First-principles data

According to r²SCAN+rVV10 with HSE06 band edges, the cubic La2Hf2O7(110)/monoclinic LaTaO4(001) heterojunction has a valence-band edge of the film above that of the substrate of -0.513 eV and a conduction-band edge of the film above that of the substrate of 0.393 eV.
According to r²SCAN+rVV10 with HSE06 band edges, the cubic AlSb(110)/monoclinic AlNbO4(110) heterojunction has a valence-band edge of the film above that of the substrate of 4.17 eV and a conduction-band edge of the film above that of the substrate of 0.611 eV.
According to r²SCAN+rVV10 with HSE06 band edges, the cubic CdSe(111)A/rhombohedral NiTiO3(0001) heterojunction has a valence-band edge of the film above that of the substrate of 1.78 eV and a conduction-band edge of the film above that of the substrate of -1.00 eV.
According to r²SCAN+rVV10 with HSE06 band edges, the cubic Ca3SnO(110)/cubic GaAs(110) heterojunction has a valence-band edge of the film above that of the substrate of 1.18 eV and a conduction-band edge of the film above that of the substrate of 0.118 eV.
At the r²SCAN+rVV10 with HSE06 band edges level, I-42d AgGaTe2(110) on P213 FeSi(110) shows a valence-band edge of the film above that of the substrate of -0.0651 eV and a conduction-band edge of the film above that of the substrate of -0.462 eV.
At the r²SCAN+rVV10 with HSE06 band edges level, P3121 BaZnO2(01-12) on P63mc InN(11-20) shows a valence-band edge of the film above that of the substrate of -0.549 eV and a conduction-band edge of the film above that of the substrate of 2.75 eV.
At the r²SCAN+rVV10 with HSE06 band edges level, the trigonal CaCd2As2(10-11)/trigonal SrMg2As2(10-11) heterojunction, coincidence cell 2 shows a valence-band edge of the film above that of the substrate of 0.656 eV and a conduction-band edge of the film above that of the substrate of -0.297 eV.
At the r²SCAN+rVV10 with HSE06 band edges level, the cubic BeS(110)/cubic ZnS(110) heterojunction shows a valence-band edge of the film above that of the substrate of -0.261 eV and a conduction-band edge of the film above that of the substrate of 0.413 eV.
At the r²SCAN+rVV10 with HSE06 band edges level, P63/mmc WSe2(0001) on I4/mmm SnF4(001), fit 2 shows a valence-band edge of the film above that of the substrate of 5.62 eV and a conduction-band edge of the film above that of the substrate of 1.49 eV.
At the r²SCAN+rVV10 with HSE06 band edges level, the monoclinic InGa3N4(010) [wurtzite (11-20)]/monoclinic AlGa3N4(010) [wurtzite (11-20)] heterojunction shows a valence-band edge of the film above that of the substrate of 0.446 eV and a conduction-band edge of the film above that of the substrate of -1.10 eV.
At the r²SCAN+rVV10 with HSE06 band edges level, the cubic MgSe(100)/orthorhombic Rb2S3(010) heterojunction, coincidence cell 2 shows a valence-band edge of the film above that of the substrate of 0.220 eV and a conduction-band edge of the film above that of the substrate of 0.362 eV.
At the r²SCAN+rVV10 with HSE06 band edges level, the cubic SrO(100)/tetragonal CaMoO4(001) heterojunction shows a valence-band edge of the film above that of the substrate of 3.21 eV and a conduction-band edge of the film above that of the substrate of 3.17 eV.
At the r²SCAN+rVV10 with HSE06 band edges level, the hexagonal SrIn2P2(0001)/rhombohedral Al2O3(0001) heterojunction shows a valence-band edge of the film above that of the substrate of 2.95 eV and a conduction-band edge of the film above that of the substrate of -4.24 eV.
According to r²SCAN+rVV10 with HSE06 band edges, the rhombohedral Ba2PCl(10-14)/orthorhombic Ca3AsN(100) heterojunction has a valence-band edge of the film above that of the substrate of -0.925 eV and a conduction-band edge of the film above that of the substrate of -0.741 eV.
According to r²SCAN+rVV10 with HSE06 band edges, the SiC(110) (F-43m)/rhombohedral GeTe(11-20) heterojunction has a valence-band edge of the film above that of the substrate of -1.16 eV and a conduction-band edge of the film above that of the substrate of 0.353 eV.
At the r²SCAN+rVV10 with HSE06 band edges level, the rhombohedral LaAlO3(10-14)/cubic AgCl(110) heterojunction, coincidence cell 2 shows a valence-band edge of the film above that of the substrate of -0.241 eV and a conduction-band edge of the film above that of the substrate of 2.64 eV.
According to r²SCAN+rVV10 with HSE06 band edges, the trigonal AlPO4(0001)/hexagonal MoTe2(0001) heterojunction has a valence-band edge of the film above that of the substrate of -3.08 eV and a conduction-band edge of the film above that of the substrate of 3.55 eV.
According to r²SCAN+rVV10 with HSE06 band edges, the hexagonal ScAl3C3(0001)/cubic Ge(111) heterojunction has a valence-band edge of the film above that of the substrate of -0.391 eV and a conduction-band edge of the film above that of the substrate of -0.332 eV.
According to r²SCAN+rVV10 with HSE06 band edges, the cubic C(111)/cubic BAs(111)B heterojunction has a valence-band edge of the film above that of the substrate of -1.22 eV and a conduction-band edge of the film above that of the substrate of 2.33 eV.
At the r²SCAN+rVV10 with HSE06 band edges level, P63/mmc BN(0001) on P63/mmc WSe2(0001), fit 2 shows a valence-band edge of the film above that of the substrate of -1.78 eV and a conduction-band edge of the film above that of the substrate of 2.33 eV.
According to r²SCAN+rVV10 with HSE06 band edges, the tetragonal Ba2ZnN2(101)/trigonal HfS2(0001) heterojunction has a valence-band edge of the film above that of the substrate of 1.09 eV and a conduction-band edge of the film above that of the substrate of 0.431 eV.
According to r²SCAN+rVV10 with HSE06 band edges, the cubic ErNiSb(110)/TiO2(110) (P42/mnm) heterojunction (remark: 4f levels left out) has a valence-band edge of the film above that of the substrate of 3.07 eV and a conduction-band edge of the film above that of the substrate of 0.0899 eV.
According to r²SCAN+rVV10 with HSE06 band edges, Pnma MoO3(100) on R-3m Ba3As2O8(01-12) has a valence-band edge of the film above that of the substrate of -1.60 eV and a conduction-band edge of the film above that of the substrate of -4.67 eV.
According to r²SCAN+rVV10 with HSE06 band edges, the hexagonal CdS(0001)A/rhombohedral Bi2Se3(0001) heterojunction has a valence-band edge of the film above that of the substrate of 0.172 eV and a conduction-band edge of the film above that of the substrate of 2.14 eV.
According to r²SCAN+rVV10 with HSE06 band edges, I-42d ZnCN2(100) on I4mm Pb2ZrTiO6(100) [perovskite (110)] has a valence-band edge of the film above that of the substrate of -0.782 eV.
According to r²SCAN+rVV10 with HSE06 band edges, the tetragonal Tb2O2Te(103)/cubic SrTiO3(110) heterojunction (remark: 4f levels left out) has a valence-band edge of the film above that of the substrate of 2.63 eV and a conduction-band edge of the film above that of the substrate of 1.06 eV.
According to r²SCAN+rVV10 with HSE06 band edges, the hexagonal Li3As(0001)/hexagonal BN(0001) heterojunction has a valence-band edge of the film above that of the substrate of 3.85 eV and a conduction-band edge of the film above that of the substrate of -0.587 eV.
At the r²SCAN+rVV10 with HSE06 band edges level, the orthorhombic Rb2PtS2(011)/monoclinic As2Te3(201) heterojunction shows a valence-band edge of the film above that of the substrate of 0.227 eV and a conduction-band edge of the film above that of the substrate of 1.97 eV.
According to r²SCAN+rVV10 with HSE06 band edges, Fm-3m MgO(100) on Pm-3m K3AuO(110) has a valence-band edge of the film above that of the substrate of -0.962 eV and a conduction-band edge of the film above that of the substrate of 4.32 eV.
At the r²SCAN+rVV10 with HSE06 band edges level, R3m InSe(0001) on Pnma SrCaSn(100) shows a valence-band edge of the film above that of the substrate of -1.40 eV and a conduction-band edge of the film above that of the substrate of -0.897 eV.
At the r²SCAN+rVV10 with HSE06 band edges level, the orthorhombic ScAlN2(100) [wurtzite (11-20)]/hexagonal K3As(0001) heterojunction shows a valence-band edge of the film above that of the substrate of -0.358 eV and a conduction-band edge of the film above that of the substrate of 3.12 eV.
According to r²SCAN+rVV10 with HSE06 band edges, the cubic K2O(111)/cubic MgSe(100) heterojunction has a valence-band edge of the film above that of the substrate of 1.75 eV and a conduction-band edge of the film above that of the substrate of 2.43 eV.